Simulation summary

vdW-DF-C09 run on D022 HfAl3 in I4/mmm finished: average DOS within approximately ±0.2 eV of the Fermi level = 0.322 states/eV per atom, average Fermi velocity = 6.420 10⁵ m/s